formula  symmetry  case  functional  E_vac − E_CBM [eV]
(11-20) SnGe4C surface  P3m1, #156  3.9 Å thick film  optB88-vdW  4.4
ordered Al0.5Ga0.5Te  -  two-dimensional structure  PBE0@PBE  3.0